| formula | space group | case | expt. | theory | remark | result |
|---|---|---|---|---|---|---|
| germanium diarsenide | Pa-3, No. 205 | - | - | r2SCAN | - | D_calc 5.919 g/cm3; mean nearest-neighbor separation 2.468 Å; a 6.297 Å; mean first-shell distance at the As site 2.378 Å |
| InAl2P2As | Imm2, No. 44 | - | - | PET-OMat-S+D3(BJ) (machine-learned potential) | - | ΔEf -0.40 eV atom⁻¹ |
| Zr2Sn2PtS10 | P-3m1, No. 164 | under 1.5 GPa pressure | - | r2SCAN+D3(BJ) | without LO-TO splitting | maximum zone-center phonon frequency (no LO-TO splitting) 374 cm-1 |
| HfVW2 | F-43m, No. 216 | same cell size and shape as NbVW2 | - | PBEsol | - | electron-phonon resistivity at 300 K 10.1 μΩ-cm |
| LiSi2As3 | Imm2, No. 44 | same cell size and shape as LiSi2P3 | - | r2SCAN | without LO-TO splitting | maximum zone-center phonon frequency (no LO-TO splitting) 515 cm-1 |
| SrAu2Ga | R-3m, No. 166 | - | - | WC | - | DOS within ~0.2 eV of EF 0.444 states/eV per atom; ⟨vF⟩ 7.863 10⁵ m/s |
| karelianite (divanadium trioxide) | - | uniaxially strained by +2.4% along [0001] | unstrained V2O3 (R-3c): ordered moment 1.2 μB (for V) | SOGGA11 | - | DOS within ~0.2 eV of EF 0.582 states/eV per atom; spin polarisation of the electronic states near the Fermi level 48.71 %; largest local magnetic moment (spin contribution) 1.056 μ_B |
| InSbS3 | Cmc2_1, No. 36 | - | - | vdW-DF3-opt2 | - | mean atomic volume 23.8 Å3/atom |
| NiCu2 | C2/m, No. 12 | - | - | HSE06 | - | ΔEf 0.10 eV atom⁻¹ |
| SrAu5 | F-43m | - | - | PET-OMAD-S (machine-learned potential) | - | aggregate compressional wave velocity VP 3.192 km s⁻¹; transverse wave speed cT in a polycrystalline solid 1.455 km s⁻¹; elastic-constant Debye temperature TD 180.6 K |
| CaMg3Ta2N6 | P1, No. 1 | - | - | r2SCAN | - | frequency of the lowest Γ-point optical mode (negative values denote imaginary frequencies) 135.5 cm-1; ε∞ (isotropic average) 4.935; n_avg (long-wavelength limit, mean over directions) 2.221 |
| MgCaO2 | R-3m, No. 166 | - | - | r2SCAN | - | εs 12.8 |
| Ag2CuSnS4 | Fmm2, No. 42 | - | - | PET-OMat-S (machine-learned potential) | - | mean atomic volume 22.6 Å3/atom |
| Co2Pt2IrAl | P4mm, No. 99 | same cell size and shape as Co2Pt2NiAl | - | PBEsol+DMFT | - | maximum long-time d-shell magnetic moment in the paramagnetic phase 1.305 μ_B; highest instantaneous on-site magnetic moment of the d electrons 1.811 μ_B; mass enhancement factor 2.272 |
| ZrPdAg | I4mm, No. 107 | - | - | HSE06 | - | DOS within ~0.2 eV of EF 0.334 states/eV per atom; ⟨vF⟩ 5.982 10⁵ m/s |
| Sc3CuO6 | P-1, No. 2 | +1.5% isotropic strain within the (010) plane | - | PBEsol | doubtful | εs 20.8 |